Computed values

Within DFT-PBEsol, Co$_{4}$Hf$_{4}$In$_{3}$Ir$_{4}$Zn in P$\bar{4}$3m is found to have a magnetic moment of 0.20 μB/atom.

CdHg$_{2}$S$_{3}$(100) in Imm2 (4.1 Å thin film) was studied in WC, where its electron affinity equals 3.91 eV.